initially clean m-ZrO₂(001) after O → 2 Cl exchange at 2.8 O/nm² (rearranged structure), 1.07 nm² supercell
functional: r2SCAN+rVV10
remark: a rebuilt layer, which a real surface needn't reach; from a provisional projection
mean Cl-Zr ICOHP (added Cl bonded to 2 Zr): -3.05 eV
mean Cl-Zr bond order ICOBI (added Cl bonded to 2 Zr): 0.48